Computed values

monoclinic hafnium(IV) oxide, H–Ca complex (H(i)–Ca(Hf)), charge 0, spin 1/2, about C1 symmetry, nucleus: Hf with 7 O at 2.05 to 2.28 Å, 2.12 Å from the atom with the most spin by PBEsol on HSE06 geometries (remark: this charge is never the stable one) => net spin on the atom (in its Voronoi cell) -0.005 electrons